DFT results

r2SCAN+rVV10 predicts that an N atom (bonded to 2 C and Zr, and to Al of the surface; one of 3 alike) of intact adsorbed Zr(NEtMe)4 on bare α-Al$_2$O$_3$ (0001) substrate (coverage 0.73 per nm²) has a bond length N-C of 1.49 Å, a bond length N-Zr of 2.36 Å, a bond length N-Al (to the surface) of 1.90 Å and a height above the adsorbate-free surface's top heavy atom of 2.2 Å.
r2SCAN+rVV10 gives an N atom (in C4H13HfN2; bonded to 2 C and Hf) of the adsorbed product of the step O-Hf(NMe2)3* → O-HfH(NMe2)2* + MeN=CH2 (earlier: Hf(NMe2)4 binds at O-H and loses NMe2 as HNMe2) on HfO$_2$($\bar{1}$11) (monoclinic, hydroxylated, 2.3 terminal OH nm⁻² + 2.3 bridging OH nm⁻²) (coverage 0.76 per nm²) (remark: the product may have lower forms) a bond length N-C of 1.45 Å, a bond length N-Hf of 2.05 Å and a height above the adsorbate-free surface's top heavy atom of 2.7 Å.
r2SCAN+rVV10 predicts that an N atom (in C2H6N; bonded to 2 C, and to Ge of the surface) of the adsorbed product of the step Hf(NMe2)4 → Hf(NMe2)3* + NMe2* on bare Ge(100) p(2×2) surface with tilted dimers (coverage 0.78 per nm²) (remark: the product may have lower forms) has a bond length N-C of 1.45 Å, a bond length N-Ge (to the surface) of 1.88 Å and a height above the adsorbate-free surface's top heavy atom of 1.3 Å.
PBEsol at r2SCAN's lattice gives a N–N defect pair ($\mathrm{N_{i}}$–$\mathrm{N_{i}}$) in 4H-SiC (4H polytype, charge 0, C1 symmetry) a bond length N-C (the shortest at the defect) of 1.431 Å and a bond length N-C (the 2nd shortest at the defect) of 1.451 Å.
r2SCAN+rVV10 predicts that an N atom (bonded to 3 C, and to Cu of the surface) of intact adsorbed NMe3 on bare Cu(111) (coverage 1.14 per nm²) has a bond length N-C of 1.47 Å, a bond length N-Cu (to the surface) of 2.19 Å and a height above the adsorbate-free surface's top heavy atom of 2.4 Å.
r2SCAN+rVV10 predicts that an N atom (in C7H13HfN2; bonded to 2 C and Hf; accepting an H bond from N) of the adsorbed product of the step N-Hf(C5H5)(NMe2)2* + NH3 → N-Hf(C5H5)(NH2)(NMe2)* + HNMe2 (earlier: HfCp(NMe2)3 binds at N-H and loses NMe2 as HNMe2) on β-Si$_3$N$_4$(0001) surface with 6.0 NH$_2$ and 6.0 NH groups per nm² (coverage 0.67 per nm²) (remark: the product may have lower forms) has a bond length N-C of 1.45 Å, a bond length N-Hf of 2.06 Å, a hydrogen-bond length from H to its acceptor (accepted from N) of 2.24 Å and a height above the adsorbate-free surface's top heavy atom of 2.5 Å.
r2SCAN+rVV10 gives an N atom (in C6H18N3Si; bonded to 2 C and Si) of reacted SiH(NMe2)3 (split into C6H18N3Si (on Ir) and H (on Ir)) on Ir(111) (clean surface) (coverage 0.98 per nm²) (remark: other products may be lower) a bond length N-C of 1.45 Å, a bond length N-Si of 1.73 Å and a height above the adsorbate-free surface's top heavy atom of 3.7 Å.
r2SCAN+rVV10 gives an N atom (bonded to C and N, and to Ru of the surface) of intact adsorbed 1,2,4-triazole on Ru(0001)-(2×2) with 0.25 ML of O in hcp sites (coverage 0.99 per nm²) a bond length N-C of 1.34 Å, a bond length N-N of 1.35 Å, a bond length N-Ru (to the surface) of 2.14 Å and a height above the adsorbate-free surface's top heavy atom of 1.0 Å.
r2SCAN+rVV10 predicts that an N atom (in C10H23MoN3; bonded to C and Mo; accepting an H bond from O; one of 2 alike) of the adsorbed product of the step O-Mo(NtBu)2(NMe2)* + O → O-Mo(NtBu)2(NMeCH2)* + OH (earlier: Mo(NtBu)2(NMe2)2 binds at O-H and loses NMe2 as HNMe2) on hydroxylated α-cristobalite SiO$_2$(101) (single silanols, 4.9 OH/nm²) (coverage 0.61 per nm²) (remark: the product may have lower forms) has a bond length N-C of 1.45 Å, a bond length N-Mo of 1.78 Å, a hydrogen-bond length from H to its acceptor (accepted from O) of 1.75 Å and a height above the adsorbate-free surface's top heavy atom of 1.8 Å.